ordered Sn₀.₂₅Si₀.₂₅Ge₀.₅ (I4̄2d), Sb at the Ge position, site fraction 1/16 by SevenNet-l3i5 (machine-learned potential) → energy of substitution 0.42 eV
hafnium tin sulfide (HfSnS₄) (P3m1), Sc at the Hf position, site fraction 1/4 by DFT (LDA) (remark: doubtful: it includes the strain energy of another functional's geometry) → energy of substitution 0.36 eV
ordered Hf₀.₁₂₅Ti₀.₈₇₅Si (Pm), Zr at the Ti position (site 7 of 7), site fraction 1/14 by SevenNet-l3i5 (machine-learned potential) → energy of substitution -0.02 eV
Co-Al compound CoAl₃ (Pm3̄m), Si at the Al position, site fraction 1/24 by PET-MAD-S 1.6 (machine-learned potential) → energy of substitution 0.52 eV
SnGeSiN₄ (Cc), Ga at the Sn position, site fraction 1/4 by DFT-PBE (remark: doubtful: it includes the strain energy of another functional's geometry) → energy of substitution -0.23 eV
CuSi₂P₃ (P3m1), Se at the P position (next to 4 Si), site fraction 1/12 by PBE+D3 (remark: doubtful: it includes the strain energy of another functional's geometry) → energy of substitution 1.11 eV
ordered In₀.₅Ga₀.₅S₀.₅Se₀.₅ (R3m), Pb at the In position, site fraction 1/7 by MACE-MPA-0+D3(BJ) (machine-learned potential) → energy of substitution 1.00 eV
zirconium platinum silicide (ZrPtSi) (Pnma), Pd at the Pt position, site fraction 1/8 by DFT (LDA) (remark: doubtful: it includes the strain energy of another functional's geometry) → energy of substitution 0.40 eV
ordered Sn₀.₅Si₀.₅O₂ (Cmmm), Sb at the Sn position, site fraction 1/4 by DFT-r2SCAN (remark: doubtful) → energy of substitution 2.54 eV
Ge₇Si₅ (P3m1), Al at the Si position (site 2 of 5), site fraction 1/15 by RPBE (remark: doubtful: it includes the strain energy of another functional's geometry) → energy of substitution 0.21 eV
InGaAl2Sb4 (P1), Sn substituting for Al (site 2 of 2), 1 in 8 by DFT-r2SCAN (remark: doubtful: it includes the strain energy of another functional's geometry) → energy of substitution 1.07 eV
Li2PbTa2O7 (I4/mmm), Zn substituting for Li, 1 in 4 by DFT-PBE (remark: doubtful: it includes the strain energy of another functional's geometry) → energy of substitution 2.75 eV
HfN (P63/mmc), S substituting for N, under -3% of biaxial strain in the (0001) plane, 1 in 18 by DFT-PBE → energy of substitution 3.42 eV
ordered Ge₀.₅SiSn₀.₅C (P3m1), In at the Si position (site 2 of 4), site fraction 1/12 by DFT-PBE (remark: doubtful: it includes the strain energy of another functional's geometry) → energy of substitution 1.59 eV
Sr3Ge2As4 (P21/c), Se substituting for As (site 2 of 4), 1 in 16 by PET-MAD-S 1.6 (machine-learned potential) → energy of substitution -1.11 eV
SrZrO3 (Imma), Hf substituting for Zr, 1 in 6 by DFT-PBE (remark: doubtful) → energy of substitution -0.42 eV
A15 IrTi₃ (Pm3̄n), Hg at the Ir position, site fraction 1/8 by MACE-MPA-0 (machine-learned potential) → energy of substitution 1.91 eV
scandium indium nitride (Sc₂InN₃) (Immm), C at the N position (site 1 of 2), site fraction 1/15 by r2SCAN+D3(BJ) (remark: doubtful: it includes the strain energy of another functional's geometry) → energy of substitution 4.03 eV
InGaO3 (R32), Pb substituting for Ga, 1 in 8 by MACE-MPA-0+D3(BJ) (machine-learned potential) → energy of substitution 2.88 eV
WSiC₂ (P3m1), B at the C position (next to 4 Si), site fraction 1/16 by DFT-r2SCAN → energy of substitution 1.21 eV
rock-salt LiBr (Fm3̄m), Cl at the Br position, site fraction 1/16 by AM05 → energy of substitution -0.38 eV
ordered In₀.₅Ga₀.₅P₀.₅As₀.₅ (Pm), Sb at the As position (site 2 of 3), site fraction 1/6 by PET-MAD-S 1.6 (machine-learned potential) → energy of substitution 0.55 eV
BAl₃P₂As₂ (P3m1), Zn at the B position, site fraction 1/4 by DFT-PBEsol → energy of substitution -0.86 eV
Ti4Pt4Ge3Si (Amm2), Hf substituting for Ti (site 2 of 3), 1 in 8 by PW91 (remark: doubtful: it includes the strain energy of another functional's geometry) → energy of substitution -0.19 eV
NbSSe (P3̄m1), As at the Se position, site fraction 1/8 by DFT-PBE (remark: doubtful: it includes the strain energy of another functional's geometry) → energy of substitution 1.70 eV
ordered W₀.₂₅Mo₀.₇₅N (P6̄m2), P at the N position (next to 3 Mo and 3 W), site fraction 1/16 by DFT-PBEsol → energy of substitution 2.18 eV
AlB2-type TiB2 (P6/mmm), Mo substituting for Ti, 1 in 8 by DFT-PBE (remark: doubtful: it includes the strain energy of another functional's geometry) → energy of substitution 1.88 eV
ordered AlSe₀.₆₂₅S₀.₃₇₅ (Pm), Sn at the Al position (site 7 of 8), site fraction 1/16 by r2SCAN+rVV10 (remark: doubtful: it includes the strain energy of another functional's geometry) → energy of substitution 1.81 eV
ordered PbS₀.₅Te₀.₅ (R3̄m), Bi at the Te position, site fraction 1/7 by SevenNet-0 (machine-learned potential) → energy of substitution 1.23 eV
ordered InGa₀.₅Al₀.₅O₃ (P6̄m2), Si at the In position, site fraction 1/6 by DFT-PBE → energy of substitution -0.83 eV
tantalum silicide (Ta₂Si) (Ibam), Ga at the Si position, doped at 1 in 8, biaxially strained by -1% in the (100) plane by MACE-MPA-0 (machine-learned potential) → energy of substitution 1.09 eV
PtTiSe₂Te₂ (Pm), P at the Se position (next to 1 Pt and 2 Ti), site fraction 1/8 by r2SCAN+D3(BJ) → energy of substitution 1.18 eV